Calculated properties

compound	space group	case	functional	remark	result
N2S3O2	C2/c	at 6 GPa	r2SCAN+D3(BJ)	-	longest S–neighbour distance in the first coordination sphere 1.625 Å; volume strain ε_V -20.24 %
TaInS2	P-6m2, no. 187	+2.4% strain along [0001], no Poisson relaxation	PBEsol	-	(ρλ)_ab 18.59 10⁻¹⁶ Ω m²; bulk resistivity × MFP, c direction 32.52 10⁻¹⁶ Ω m²; tension-positive uniaxial stress 2.961 GPa
Zr6C3N2	C2/m, no. 12	-	r2SCAN	-	heat of formation -1.40 eV/atom
Y2S2Se	Immm, no. 71	-	HSE06	-	computed min. direct gap 3.176 eV
W8NbMo	P-1, no. 2	-	optB86b-vdW	-	average DOS within approximately ±0.4 eV of the Fermi level 0.466 states/eV per atom
LuZrSbO6	P312, no. 149	-	LDA	doubtful: it includes the strain energy of another functional's geometry	heat of formation -2.99 eV/atom
YMoC2	P63/mmc, no. 194	-	PET-MAD-S 1.6 (machine-learned potential)	without LO-TO splitting	ω_max(Γ) 604 cm-1
Y2Ni2Al	Immm, no. 71	in the Er2Ni2Al lattice	r2SCAN	without LO-TO splitting	ω_max(Γ) 311 cm-1
AlVO4	P2/c, no. 13	-	r2SCAN+D3(BJ)-ATM	-	computed E_g 1.79 eV
YCoNiB2	I-4m2, no. 119	-	PBEsol	without LO-TO splitting	ω_max(Γ) 564 cm-1
hexagonal Gd2O3	-	-	MACE-MPA-0 (machine-learned potential)	-	wavenumber of the lowest-lying optical phonon at the Brillouin zone centre (negative if imaginary) 90.90 cm-1
NiYScSiO6	R3	-	PBEsol+DMFT	-	largest long-lived d-shell local moment in the paramagnetic state 1.861 μB; maximum equal-time d-shell moment 1.903 μB
AuSi	Immm, no. 71	-	MACE-MPA-0 (machine-learned potential)	-	wavenumber of the lowest-lying optical phonon at the Brillouin zone centre (negative if imaginary) 43.66 cm-1
ordered Si0.5Ge0.5O2	P1, no. 1	pressurized to 4 GPa	PBEsol	-	average volume per atom 11.8 Å³/atom
BiGaO3	Cm, no. 8	-	PBEsol	-	electron band mass 0.36 m_0
Mg3ZnSe3Te	Pm, no. 6	-	r2SCAN	-	hole effective mass (harmonic mean over directions) 0.423 m_0